DFT results

At the PBEsol level, hexagonal MoAs (space group P-6m2, hexagonal) (-3% uniaxial strain along [0001]) shows a resistivity from phonons at 300 K (in the basal plane) of 14.52 μΩ cm, a resistivity from phonons at 300 K (along c) of 10.47 μΩ cm, an electron-phonon coupling constant λ of 0.241 and an electrons' mean free path at 300 K of 9.369 nm. At the PBEsol level, tetragonal Sr₂Ni₃P₄ (space group P-4m2, tetragonal) (on the lattice of Ca2Ni3P4) shows a resistivity from phonons at 300 K (in the basal plane) of 22.33 μΩ cm, a resistivity from phonons at 300 K (along c) of 24.59 μΩ cm, an electron-phonon coupling constant λ of 0.324 and an electrons' mean free path at 300 K of 6.827 nm.